DFT results

| Crystal | Space group | Method | Long-wavelength limit of the optical refractive index n<sub>∞</sub> | Optical dielectric constant | RI at 589 nm | Long-wavelength Δn | Birefringence at 589 nm | Direct absorption onset at α = 1 μm⁻¹ [eV] |
|---|---|---|---|---|---|---|---|---|
| Rb<sub>2</sub>NpNb<sub>3</sub>O<sub>12</sub> | R-3m | r2SCAN shifted to the HSE06 gap | 2.11 | 4.44 | 2.20 | 0.048 | 0.046 | 3.48 |